DFT results

According to rev-vdW-DF2, Pt3NiTe4 (space group R3m) has an E_f of -0.3 eV per atom.